Simulation summary

crystal  space group  system  method  theoretical bandgap [eV]
(11-20)-oriented C2 Ti1 V2 surface  No. 166  10.3 Å thick film  HSE03  0.00
Ba2 Cu1 O7 Si2  No. 113  -  r2SCAN0  5.24
Zr2TiC2  C2/m  (010) surface, 4.7 Å film  r2SCAN  0.00
(100)-oriented Ca1 Cu1 Ge2 Pt1 surface  No. 119  4.2 Å thick film  HSE12+SOC  0.00
(110)-oriented Al5 Co1 Ni1 Ru3 surface  No. 99  8.3 Å thick film  HSE06  0.00
PdZrAs2  -  (100) film, about 8 Å thick (on the ordered crystal's own axes)  HSE06  0.00
(11-20)-oriented Ca1 Ge1 Zn1 surface  No. 194  8.5 Å thick film  BEEF-vdW  0.16
IrCu3  R-3m  -  HSE06  0.00
Cs1 H1 O1  No. 36  -  HSE06  5.26
(010)-oriented Ca2 Rh2 Sb1 surface  No. 15  11.3 Å thick film  HISS  0.00
La2OS2  Cmc21  (010) surface, 22.9 Å film  HISS+SOC  3.22
(001)-oriented In1 Ta4 surface  No. 87  3.5 Å thick film  r2SCAN  0.00
Bi1 Ge1 Te3  No. 162  -  HSE06+D3(BJ)  0.81
Cd1 In1 P1 Se1  No. 160  -  LDA  0.31
Sc4SbTe3  I4/mmm  (100) surface, 11.6 Å film  HISS  0.00
Ge1 Zr2  -  film, in (100) orientation,, approximately 10 Å thick, with Ti on the outermost Zr sites  r2SCAN  0.00
Bi2 Pb1 S4  No. 166  isolated sheet, layer number N = 1  HISS+SOC  1.15
(010)-oriented Al4 As2 Ga1 Sb3 surface  No. 8  4.2 Å thick film  HSE06  2.17
(001)-oriented Ge1 Pt1 Te1 surface  No. 198  12.5 Å thick film  HSE06  0.18
Co8 Cu4 Ni1 Pd2 Pt1  No. 139  -  PBEsol+DMFT  0.00
(11-20)-oriented As1 B4 P2 Sb1 surface  No. 160  8.4 Å thick film  HISS  1.22
Y6PtZn5  Cmmm  -  r2SCAN+SOC  0.00
Ag1 N2 Ta1  No. 122  -  HSE12s  2.41
Cu2 La1 Mg1  -  film, in (10-10) orientation,, approximately 8 Å thick, with Co on the outermost Cu sites  HSE06  0.00
(010)-oriented Au5 Cu6 Ni1 surface  No. 65  17.5 Å thick film  HSE06  0.00
(101)-oriented Al4 Ge2 La2 Ni1 surface  No. 139  4.1 Å thick film  HSE06  0.00
(010)-oriented Ag1 In1 Te3 Zn1 surface  No. 8  6.7 Å thick film  vdW-DF3-opt1  1.10
(110)-oriented Mg1 N1 Ni1 surface  No. 123  11.0 Å thick film  LDA  0.00
Au1 Pd1 Sr2 Zn2  No. 26  -  r2SCAN  0.00
Co3 Ni1 Pd2 Sn8  No. 1  -  HSE06  0.00
In2Al3P4Sb  R3m  (11-20) surface, 4.1 Å film  HSE06  2.63
BeSiP2  Pmn21  -  r2SCAN  0.56